First-principles data

We ran DFT-r2SCAN on a Hf dopant on a Mg site in rutile MgF2 (space group P42/mnm) (remark: the spin is unsure) and found that its μ_Hf in the PAW sphere at defect charge state q = -1 is 0.59 μB.
When a Hf dopant on a C site in 3C-SiC is calculated with DFT-r2SCAN (remark: the spin is unsure), the μ_Hf in the PAW sphere at defect charge state q = +1 is 0.23 μB.